Calculated properties

N trapped at a vacancy of Ti in Ti5Si3 in P63/mcm (the lowest of the inequivalent Ti sites, N next to 5 Ti) was studied in RPBE on rescaled r2SCAN geometries (remark: not checked against measurements; includes the vacancy's move to another kind of site; a site further from the vacancy may bind it more), where its binding energy of interstitial N to the vacancy (positive if they attract, without zero-point energy) equals -1.00 eV and its binding energy of interstitial N to the vacancy (positive if they attract, with zero-point energy from r2SCAN) equals -1.00 eV.
The bound N–vacancy pair, with the vacancy on the Ta site, in hexagonal tantalum disilicide in P6<sub>2</sub>22 (N in 4-fold Si coordination) was studied in RPBE on rescaled r2SCAN geometries (remark: not checked against measurements), where its binding energy of interstitial N to the vacancy (positive if they attract, without zero-point energy) equals 0.96 eV and its binding energy of interstitial N to the vacancy (positive if they attract, with zero-point energy from r2SCAN) equals 0.98 eV.